DFT results

SrCaCu2O4 (I4/mmm) was studied in r²SCAN, where its electron effective mass for density of states calculations equals 1.7 mₑ, its effective DOS Nc (T = 300 K) equals 5.4e+19 cm^-3, its gap to the next-higher conduction band in the same spin channel equals 4.15 eV, its hole mass equals 0.46 mₑ, its effective hole mass for density of states calculations equals 3.8 mₑ and its Nv at 300 K equals 1.9e+20 cm^-3.

Ba₉Ca₃Mo₄N₁₆ (P2₁, no. 4) was studied in r²SCAN, where its electron effective mass for density of states calculations equals 1.1 mₑ, its effective DOS Nc (T = 300 K) equals 2.9e+19 cm^-3, its spacing of the two lowest CBs equals 0.16 eV, its hole mass equals 9.7 mₑ, its effective hole mass for density of states calculations equals 7.0 mₑ and its Nv at 300 K equals 4.6e+20 cm^-3.

Within r²SCAN+rVV10, C₁₂H₁₂N₆O₈ (P2₁/c, no. 14) is found to have an electron effective mass for density of states calculations of 4.8 mₑ, an effective DOS Nc (T = 300 K) of 2.6e+20 cm^-3, a spacing of the two lowest CBs of 0.00 eV, a hole mass of 35 mₑ, an effective hole mass for density of states calculations of 20 mₑ and a Nv at 300 K of 2.2e+21 cm^-3.

Ag₂PdO₂ (Immm, no. 71) was studied in r²SCAN, where its electron effective mass for density of states calculations equals 0.66 mₑ, its effective DOS Nc (T = 300 K) equals 1.3e+19 cm^-3, its spacing of the two lowest CBs equals 1.64 eV, its hole mass equals 0.73 mₑ, its effective hole mass for density of states calculations equals 2.6 mₑ and its Nv at 300 K equals 1e+20 cm^-3.

Within r²SCAN+U, 2H-silver ferrite is found to have an electron effective mass for density of states calculations of 1.3 mₑ, an effective DOS Nc (T = 300 K) of 3.5e+19 cm^-3, a gap to the next-higher conduction band in the same spin channel of 0.01 eV, a hole mass of 4.1 mₑ, an effective hole mass for density of states calculations of 11 mₑ and a Nv at 300 K of 9.6e+20 cm^-3.

Within r²SCAN, Li₅RuO₅ (C2/m, no. 12) is found to have an electron effective mass for density of states calculations of 8.9 mₑ, an effective DOS Nc (T = 300 K) of 6.6e+20 cm^-3, a gap to the next-higher conduction band in the same spin channel of 0.01 eV, a hole mass of 5.3 mₑ, an effective hole mass for density of states calculations of 6.5 mₑ and a Nv at 300 K of 4.2e+20 cm^-3.

MgFeAlO₄ (Imma, no. 74) was studied in r²SCAN+U, where its electron effective mass for density of states calculations equals 20 mₑ, its effective DOS Nc (T = 300 K) equals 2.2e+21 cm^-3, its gap to the next-higher conduction band in the same spin channel equals 0.00 eV, its hole mass equals 1.8 mₑ, its effective hole mass for density of states calculations equals 4.3 mₑ and its Nv at 300 K equals 2.2e+20 cm^-3.

Within r²SCAN, FrNa₂F₃ (I4/mmm, no. 139) is found to have an electron effective mass for density of states calculations of 0.43 mₑ, an effective DOS Nc (T = 300 K) of 7e+18 cm^-3, a spacing of the two lowest CBs of 1.86 eV, a hole mass of 2.0 mₑ, an effective hole mass for density of states calculations of 10 mₑ and a Nv at 300 K of 7.9e+20 cm^-3.